First-principles data

When Li3PSe4 (No. 215) is calculated with r2SCAN+rVV10, the valence-band separation Ev1 − Ev2 is 0.02 eV.